DFT results

Calculations on neutral Al$_{W}$ in AlC$_2$Nb$_2$W (P6$_3$mc, no. 186) (48-atom simulation cell, with respect to the elemental phases) with r2SCAN+SOC yield an E$_{form}$ of 0.46 eV.
With DFT-HSE06, we obtain for neutral V$_{Li}$ in LiO$_6$ScTi$_2$ (Pmc2$_1$, no. 26) (40-atom simulation cell, with respect to the elemental phases) an E$_{form}$ of 5.35 eV.
Calculations on neutral C$_{i}$ in C$_3$Ga$_2$Hf$_8$N$_3$ (P$\bar{3}$m1, no. 164) (48-atom simulation cell, with respect to the elemental phases) with SevenNet-l3i5 (machine-learned potential) yield an E$_{form}$ of 0.62 eV.
Calculations on neutral V$_{Sb}$ in GaNi$_4$SbZr$_2$ (P$\bar{3}$m1, no. 164) (32-atom simulation cell, with respect to the elemental phases) with DFT (LDA) (remark: doubtful: it includes the strain energy of another functional's geometry) yield an E$_{form}$ of 3.63 eV.
Calculations on a neutral Mg vacancy in Mg3PtPd2Zn3 (P-62m) (27-atom cell, from the pure elements) with rMS-RPBEl (remark: doubtful: it includes the strain energy of another functional's geometry) yield an E$_{form}$ of 1.31 eV.
With DFT-r2SCAN, we obtain for neutral La$_{In}$ in InLaMgZn$_2$ (I$\bar{4}$m2, no. 119) (25-atom simulation cell, with respect to the elemental phases) an E$_{form}$ of 1.96 eV.
Calculations on neutral V$_{Ga}$ (site 2 of 4) in Ga$_8$Sr$_3$ (P$\bar{1}$, no. 2) (Ga-rich limit, 44-atom supercell) with DFT-HSE06 (remark: doubtful: it includes the strain energy of another functional's geometry) yield an E$_{form}$ of 1.96 eV.
Calculations on a neutral Cu-on-Pd antisite (site 2 of 4) in Pd9CuIn2 (P4/mmm) (24-atom cell, from the pure elements) with DFT-r2SCAN yield an E$_{form}$ of 0.28 eV.
With PET-OMat-S (machine-learned potential), we obtain for neutral V$_{Ni}$ (site 4 of 6) in ordered PtNi$_3$Ge$_{1.5}$Si$_{2.5}$ (Pm, no. 6) (32-atom simulation cell, with respect to the elemental phases) an E$_{form}$ of 1.74 eV.
Calculations on neutral V$_{Sb}$ (site 3 of 4) in La$_4$Ni$_3$Sb$_8$ (P$\bar{4}$m2, no. 115) (30-atom simulation cell, with respect to the elemental phases) with r2SCAN+rVV10 (remark: doubtful) yield an E$_{form}$ of 3.04 eV.
Calculations on a neutral Cu vacancy (site 3 of 4) in Mg3YCu8 (P1) (36-atom cell, from the pure elements) with DFT-r2SCAN yield an E$_{form}$ of 1.22 eV.
With DFT-r2SCAN, we obtain for a neutral In vacancy (site 1 of 4) in In4Ga2PAs5 (Pmm2) (24-atom cell, from the pure elements) (remark: doubtful: it includes the strain energy of another functional's geometry) an E$_{form}$ of 3.88 eV.